Simulation summary

gallium arsenide (GaAs), V_Ga–Hᵢ center, charge 0, spin 1, about Cs symmetry, nucleus: As with 3 Ga at 2.44 to 2.46 Å, with the most spin, mean of 2 alike
functional: PBEsol on HSE06 geometries
remark: the ground state is unsure; not a gapped ground state in this method
eQV_zz/h at the ⁷⁵As nucleus: 15.3 MHz
site spin magnetisation (Voronoi-cell integration): 0.277 electrons